Computed values

| formula | symmetry | method | remark | result |
|---|---|---|---|---|
| Sc6TeO12 | R-3 | r2SCAN meta-GGA | - | onset energy of strong light absorption (abs. coeff. 10/μm) 5.227 eV; 589 nm reflectivity 13.01 %; index of refraction at 589 nm 2.128; absorption index k at 589 nm 0.000; index of refraction at 193 nm 2.772 |
| CsKNaAs | P-3m1 | DFT-LDA | doubtful | harmonic average of the effective mass of holes over crystal directions 0.995 mₑ |
| Co$_2$PtTiSi$_2$ | P$\bar{4}$m2, No. 115 | GGA-PBEsol | without LO-TO splitting | highest-frequency Γ mode without LO–TO splitting 410 cm-1 |
| ZrIrAs | P42/mmc | RPA@r2SCAN | - | relative energy vs. F$\bar{4}$3m ordering 399.3 meV atom⁻¹ |